Task: estimate the r2SCAN+rVV10 result for K on W's site in 2H-WSe2 (P63/mmc).
Answer: nearest-neighbor K-Se distance (charge state 0) 2.71 Å and displacement of K from the lattice site in charge state 0 0.33 Å

Task: estimate the r2SCAN+rVV10 result for K_i in γ-indium monoselenide (remark: this charge state isn't settled).
Answer: nearest-neighbor K-Se distance (charge state +1) 2.94 Å

Task: estimate the DD-RSH-CAM result for K_i in monoclinic arsenic triselenide (P21/c, no. 14) (remark: this charge state isn't settled).
Answer: nearest-neighbor K-Se distance (charge state +1) 2.94 Å and nearest-neighbor K-Se distance (charge state -1) 2.87 Å